{"compound": "LaPdZn11", "space_group": "P-1", "system": "Hg substituting for Zn (next to 1 Pd and 9 Zn), 1 in 22", "method": "PBEsol", "electronic DOS in a window of about ±0.4 eV centered on the Fermi energy [states/eV per atom]": 0.334}